When calcite lutetium borate is calculated with GGA-PBE, the lattice constant a is 4.921 Å, the lattice constant c is 16.20 Å, the density is 6.853 g/cm³, the mean distance to the nearest neighbour is 1.558 Å and the mean distance from Lu to its 6 nearest neighbours is 2.234 Å. In experiments on LuBO3 (R-3c), a = 4.913, c = 16.214 Å (calcite type). In experiments on LuBO3 (phase not stated), the density is 6.9 g/cm³.